NiMg4 (space group #87) / r2SCAN meta-GGA / reflectance at 450 nm 76 % / reflectance at 550 nm 74 % / reflectance at 633 nm 68 % / reflectance at 650 nm 67 %
PdBaSi2 (space group #63) / r2SCAN meta-GGA / mean Ba Bader volume 24.8 Å³ / mean Pd Bader volume 21.8 Å³ / mean Si Bader volume 20.9 Å³
AuSr2 (space group #62) / r2SCAN meta-GGA / calculated Eg 0.00 eV
PuTlNaBr6 (space group #163) / r²SCAN+U / electron occupation of the 4p subshell per bromine atom 5.3 / occupied Br 4p band centre relative to the VBM -1.67 eV